Computed values

- bare Mo(110) versus amorphous Si3N4 with 4.3 NH2 and 4.3 NH per nm², initial uptake of bis(cyclopentadienyl)dihydridomolybdenum after the inhibitor (dimethylamino)trimethylsilane (100 Pa; a layer with a one-molecule gap in each cell wherever it stays), precursor pressure at the surface 10 Pa: transition-state theory on r²SCAN+rVV10 (no better than guessing on published processes) (remark: this method missed its lab check on sticking probabilities; first steps on ideal surfaces, not a film's selectivity; one patch of a glass that a learned potential made; the slab has a lower form; this approach missed its lab check on selectivity; uptake on Mo(110) may be too high) log10 uptake rate on Mo(110) minus log10 uptake rate on Si3N4 at 150 °C 21.8, log10 uptake rate on Mo(110) minus log10 uptake rate on Si3N4 at 250 °C 18.7, log10 uptake rate on Mo(110) minus log10 uptake rate on Si3N4 at 350 °C 16.6